formula & system & method & remark & result \\
\hline
[Cu(C$_{10}$H$_{12}$N$_2$O$_8$)(OH)]3- in aqueous media & distorted octahedral, doublet, ligand bound by 2 amine N and 3 carboxyl O; ligand, in any protonation state: ethylenediaminetetraacetate & ωB97M-V/SMD//B3LYP-D4 with no outer waters & - & highest occupied molecular orbital (HOMO) energy -8.180 eV; lowest virtual orbital energy ε$_L$ (possibly a diffuse state) 0.603 eV; continuum solvation free energy ΔG$_{solv}$ -1476.0 kJ mol⁻¹; dipole moment (origin at the center of mass) 13.53 D \\
amorphous solid Ta$_{60}$Ti$_{15}$N$_{25}$ & melt-quenched, atoms at rest & r2SCAN + Kubo-Greenwood on PBEsol geometries & this method missed its lab check on glasses; a learned potential made the glass & residual electrical resistivity ρ$_{res}$ 197 μΩ cm \\
homogeneous gas reaction in which MoHCl$_4$ and SiH$_4$ swap ligands to yield MoH$_2$Cl$_3$ and SiH$_3$Cl & - & transition-state theory with Eckart tunneling on PBE0-D3(BJ)//ωB97X-D3(BJ) (ωB97X-V for some structures) & not checked against measurements & base-10 logarithm of the limiting high-pressure rate constant k$_∞$ in cm³ molecule⁻¹ s⁻¹ at 100 °C -19.3; base-10 logarithm of the limiting high-pressure rate constant k$_∞$ in cm³ molecule⁻¹ s⁻¹ at 200 °C -18.1; base-10 logarithm of the limiting high-pressure rate constant k$_∞$ in cm³ molecule⁻¹ s⁻¹ at 300 °C -17.3; base-10 logarithm of the limiting high-pressure rate constant k$_∞$ in cm³ molecule⁻¹ s⁻¹ at 400 °C -16.7 \\
amorphous oxide with a metal composition of In:Ga:Zn = 1:4:1 & Ga atom (bonded to 4 O; 3.06 Å from the defect) at an O vacancy (charge 0; the missing O was bonded to 3 Ga; nearest metals Ga at 2.2 Å, Ga at 2.3 Å, Ga at 2.3 Å, Zn at 2.8 Å and Ga at 3.1 Å) & HSE06 on r2SCAN geometries & such values missed their lab check; a learned potential made the glass; includes a lasting rearrangement of the glass & C_Q (e²qQ/h) of ⁷¹Ga -16.0 MHz \\
amorphous Ga-Zn oxide (Ga:Zn = 1:5) & O atom (bonded to 1 Ga and 2 Zn; 2.88 Å from the defect) at an O vacancy holding two H (charge +2; as one H on metal and a hydroxyl; the missing O was bonded to 1 Ga and 3 Zn; nearest metals Ga at 1.7 Å, Zn at 2.1 Å, Zn at 2.1 Å, Zn at 2.3 Å and Zn at 3.4 Å) & r²SCAN & not checked against measurements; a learned potential made the glass; without the cell's charged background, about 0.2 eV higher per unit of positive charge; with the core hole its sign may differ & initial-state O 1s core-level binding energy shift relative to the O average in the defect-free film -0.41 eV; defect-induced initial-state shift in the O 1s binding energy of the same atom 0.08 eV \\
hydroxylated α-cristobalite SiO$_2$(101) surface with a single-silanol density of 4.9 OH/nm² & etch step (*O)SiF3 + HF(g) + HF(g) → *OH + HF(g) + SiF4(g) (HF breaking the last Si-O back bond, with a second HF as the proton's relay; once the site has reacted with 2 HF), 1.63 nm² cell & r2SCAN+rVV10 & this method missed its lab check on barriers; a higher saddle may lie on the way; the saddle covers only a later part of the step; the saddle covers only part of the step & reverse activation energy from the adsorbed products 0.94 eV \\
amorphous gallium-zinc oxide (1:1 Ga:Zn) & O atom (bonded to 2 Ga and 1 Zn at 1.83 to 1.98 Å), defect-free, quenched sample 4 & LAK on r2SCAN geometries & such values missed their lab check; a learned potential made the glass & ¹⁷O QCC (C_Q) 4.03 MHz \\
individual Cu atom on the (100) surface of Pt & - & PBEsol & the same calculation in r2SCAN+rVV10 missed its lab check on barriers & hopping barrier along the easiest diffusion direction 0.853 eV; E$_{exch}$, barrier for swapping with a top-layer atom 0.922 eV \\